monoclinic InGa2Te3 (indium gallium telluride) in C2/m by HSE06 => calculated least direct gap 1.53 eV
cubic La3BSb in Pm-3m, (110) face by r²SCAN => surface energy 0.73 J/m2
orthorhombic TcMo5Ge6Si6 in Cmm2 by r²SCAN => energy of formation -0.31 eV/atom
rhombohedral ordered AlSe0.5S0.5 in R3m, substitutional cadmium on the aluminum site by the study of a defect (r²SCAN+rVV10, against HSE06's band edges) => defect's formation energy in mid-gap, under the growth that favours it 0.99 eV
hexagonal ThCa26C27Se9 in P-6m2, carriers: holes by HSE06 with spin-orbit coupling where it matters, at 300 K => density-of-states mass of the holes in HSE06 3.18 mₑ
rhombohedral strontium nitride fluoride in R-3m by HSE06 => calculated band gap 2.59 eV
cubic Ca6Nb21C26 (calcium niobium carbide) in Fm-3m by r²SCAN => density 6.50 g/cm³, energy above competing phases 158 meV/atom, cohesive energy 6.95 eV/atom, states at Fermi level 0.28 per eV per atom
rhombohedral ZnLa3SrLiSb2O12 in R3 by r²SCAN => density 6.60 g/cm³, energy above competing phases 9 meV/atom, cohesive energy 5.49 eV/atom
Zr5Sn6Se16 in Cm by rev-vdW-DF2 => energy of formation -0.94 eV/atom
PaCoSi in Pnma, (210) surface, no spin by r²SCAN => surface energy 1.59 J/m2
tetragonal Fe-Ni compound Fe5Ni4 in I4/mmm, (301) face by RPBE => adsorption energy of O by RPBE -0.55 eV
FeGa in P6/mmm by r²SCAN => bulk modulus 118 GPa
tetragonal Ta31Sb4Se5 in P4 by r²SCAN => energy of formation -0.20 eV/atom
NaRhSi2O6 in C2/c, (11-1) surface by r²SCAN => ionization energy 5.82 eV
pyrochlore Y2Ti2O7 in Fd-3m by r²SCAN => electronic permittivity by r2SCAN 5.38
kagome Sn2Fe3, hydrogen interstitial defect by r²SCAN (remark: in a cell of 10 atoms) => binding energy of one added H atom -0.08 eV, volume that one added H atom takes up 1.1 Å³
Fe7Cu6Si3 in P4/mmm, (001) surface by RPBE => adsorption energy of H by RPBE -0.21 eV, adsorption energy of CH3 by RPBE 0.34 eV, adsorption energy of H less that of CH3 by RPBE -0.55 eV
orthorhombic Ba4RuO5 (barium ruthenium oxide) in Immm by r²SCAN => net moment 0.00 μB/atom
monoclinic CsTi3O6 (cesium titanium oxide) in C2/m, double counting: following, kelvin: 600 by r²SCAN+DMFT at 600 K => magnetic ions' share of the states at the poorer edge of the gap by DMFT, taken as 0 if there is no gap or a wide band sets it 29 %
MgTiPt2 in Pmmn, (010) surface by r²SCAN => surface energy 1.45 J/m2
tetragonal Tl2Zn3Se4 (thallium zinc selenide) in P-4m2 by r²SCAN+rVV10 => bulk modulus 40 GPa
Y2RhCuAs2 in Pmmn by r²SCAN => volume 19.3 Å³/atom
orthorhombic Zn5Ba4As4O3 in Pmna, (201) face by r²SCAN => surface energy 0.70 J/m2
monoclinic Y4ScN5 (yttrium scandium nitride) in C2/m, (31-2) face by r²SCAN+rVV10 => ionization energy 3.39 eV
orthorhombic V-Pd-In compound V3Pd22In7 in Fmmm by r²SCAN => energy above competing phases 32 meV/atom, states at Fermi level 0.43 per eV per atom
CdGeN2 in I-42d by r²SCAN => net moment 0.00 μB/atom
tetragonal AlMnAgBaS4 in I-4 by HSE06 => calculated band gap 2.57 eV
L12 Pt3Ge in Pm-3m, (110) surface by r²SCAN => work function 4.79 eV
orthorhombic GeSi2O6 in Pbcn by r²SCAN+rVV10 => net moment 0.00 μB/atom
triclinic RuGa7Si8O28 in P1 by r²SCAN => net moment 0.11 μB/atom
spinel zinc silicate by r²SCAN => energy of formation -2.16 eV/atom; vs expt.: Zn2SiO4 (R-3): formation enthalpy -1636.7 kJ/mol (298 K)
Pd2Sn3 in P63/mmc by r²SCAN => bulk modulus 100 GPa